Simulation summary

Task: estimate the HSE result for B2 YIr (Pm-3m) (remark: in its own antiferromagnetic order).
Answer: magnetic moment per atom 0.0 Bohr magnetons per atom